At the r2SCAN level, the (100) surface of Pd4AuB in C2/m shows a work function φ of 4.40 eV.